AlCl3F adsorbed on Al-terminated Al3Ta(110) by rev-vdW-DF2 → d_min(Al–Ta), adsorbate Al to surface Ta 2.76 Å, shortest Al-Al bond length at the adsorbate/surface interface 2.84 Å, d_min(Cl–Al), adsorbate Cl to surface Al 2.31 Å, d_min(F–Al), adsorbate F to surface Al 1.86 Å, maximum Al-Cl bond length within the adsorbate 2.52 Å, Al–F bond length in the adsorbate 1.91 Å
AlMe2(OiPr) adsorbed on bare Ta(110), non-dissociative adsorption, θ = 0.81 nm⁻² by r2SCAN+rVV10 (remark: at best metastable, as a reacted form is lower in r2SCAN+rVV10) → d_min(Al_ads-Ta_surf) 2.81 Å, d_min(C_ads-Ta_surf) 2.46 Å, d_min(H_ads-Ta_surf) 2.17 Å, d_min(O_ads-Ta_surf) 2.05 Å, largest adsorption-induced change in Al-O bond length 0.169 Å, largest adsorption-induced change in Al-C bond length 0.126 Å